First-principles data

HLE17 predicts that tetragonal CaNiSn (P4/nmm) has a density of states within about 0.2 eV of the Fermi energy of 0.730 states/eV per atom.
WC predicts that tetragonal Al2CoRu (P4/mmm) has a density of states within about 0.2 eV of the Fermi energy of 0.671 states/eV per atom and a ⟨vF⟩ of 3.892 10⁵ m/s.
TM predicts that orthorhombic Pt5Zn3 (Cmmm) (-1% uniaxial strain along [001]) has a density of states within about 0.2 eV of the Fermi energy of 0.550 states/eV per atom.
SOGGA11 gives Ta5CN4 (R-3m) (at 4.5 GPa) a density of states within about 0.2 eV of the Fermi energy of 0.350 states/eV per atom.